Calculated properties

Sr$_{12}$Au$_5$In (Immm, no. 71); r2SCAN meta-GGA; number of electrons in occupied 5d states per Au atom 9.9; occupied Au 5d band center relative to the Fermi level -4.66 eV; number of electrons in occupied 5s states per In atom 1.7; occupied In 5s band center relative to the Fermi level -4.83 eV; number of electrons in occupied 5p states per In atom 3.7; occupied In 5p band center relative to the Fermi level -0.81 eV
La$_6$CoIn$_2$C (R-3, no. 148); r2SCAN meta-GGA; number of electrons in occupied 5d states per La atom 2.0; occupied La 5d band center relative to the Fermi level -1.75 eV; number of electrons in occupied 4f states per La atom 0.2; occupied La 4f band center relative to the Fermi level -1.36 eV; number of electrons in occupied 3d states per Co atom 8.0; occupied Co 3d band center relative to the Fermi level -1.88 eV
LaPtInGa$_2$ (P4/nmm, no. 129); r2SCAN meta-GGA; number of electrons in occupied 5d states per La atom 2.1; occupied La 5d band center relative to the Fermi level -2.47 eV; number of electrons in occupied 4f states per La atom 0.2; occupied La 4f band center relative to the Fermi level -1.73 eV; number of electrons in occupied 5d states per Pt atom 8.9; occupied Pt 5d band center relative to the Fermi level -3.62 eV
NpFe$_4$Al$_8$ (I4/mmm, no. 139); r2SCAN meta-GGA; number of electrons in occupied 3p states per Al atom 2.2; occupied Al 3p band center relative to the Fermi level -3.71 eV
Ba$_2$TaO$_4$ (I4/mmm, no. 139); r2SCAN meta-GGA; number of electrons in occupied 5p states per Ba atom 5.9; occupied Ba 5p band center relative to the Fermi level -14.80 eV; number of electrons in occupied 5d states per Ta atom 2.6; occupied Ta 5d band center relative to the Fermi level -6.12 eV; number of electrons in occupied 2p states per O atom 5.1; occupied O 2p band center relative to the Fermi level -6.06 eV
Cs4SrU3O12 (Im-3m); r2SCAN meta-GGA; number of electrons in occupied 2p states per O atom 4.7; occupied O 2p band centre relative to the VBM -1.90 eV
RbTaTeO6 (P-31c); r2SCAN meta-GGA; number of electrons in occupied 5p states per Te atom 1.2; occupied Te 5p band centre relative to the VBM -4.90 eV; number of electrons in occupied 2p states per O atom 4.9; occupied O 2p band centre relative to the VBM -1.87 eV
Ni$_3$(AsO$_4$)$_2$ (trinickel bis(arsenate)) (P-1, no. 2); r2SCAN+U; number of electrons in occupied 3d states per Ni atom 8.2; occupied Ni 3d band centre relative to the VBM -2.60 eV; number of electrons in occupied 4s states per As atom 0.6; occupied As 4s band centre relative to the VBM -9.11 eV; number of electrons in occupied 4p states per As atom 1.2; occupied As 4p band centre relative to the VBM -5.34 eV